First-principles data

[r2SCAN] YCoSn in Pnma: bulk modulus = 78 GPa
[r²SCAN+U] Lu₃CuO₆ in P1̄, No. 2: bulk modulus = 167 GPa